Calculated properties

Sn3Y5 in P63/mcm
functional: r2SCAN
calculated energy gap including spin-orbit interaction: 0.00 eV

BaSr4Ca15 in P4/mmm
functional: r2SCAN
per-atom electron population of the occupied Ba(5p) states: 6.0
Ba 5p-band center vs. EF (occupied states): -14.32 eV

IrTi4C2 in Cmcm
functional: r2SCAN
density of states at the Fermi energy: 0.35 per eV per atom

CuAu6In3 in R-3
functional: r2SCAN
Cu 3d PDOS at EF (states/eV/Cu atom): 0.13
Au 5d PDOS at EF (states/eV/Au atom): 0.088
In 5s PDOS at EF (states/eV/In atom): 0.11
In 5p PDOS at EF (states/eV/In atom): 0.44

Pd8LaCaB2 in P6/mmm
functional: r2SCAN
real part of the relative permittivity at 633 nm: -2.5
dielectric loss factor ε″ at 633 nm wavelength: 22

ScO6P in P21/c
functional: r2SCAN
Bader volume averaged over Sc sites: 10.1 Å^3
Bader volume averaged over P sites: 2.8 Å^3
Bader volume averaged over O sites: 17.3 Å^3

MnTiAs2 in P-3m1
functional: r2SCAN
imaginary dielectric function ε2 (interband only) at 3 eV: 13
imaginary dielectric function ε2 (interband only) at 5 eV: 9.6

In2GeS4 in Pnma
functional: r2SCAN
principal component of the electric field gradient at the germanium site: -6.80 ×10²¹ V/m²
Ge quadrupolar asymmetry parameter ηQ: 0.48
magnitude of CQ(Ge): 32.2 MHz
maximum germanium nuclear quadrupole resonance (NQR) frequency: 5.27 MHz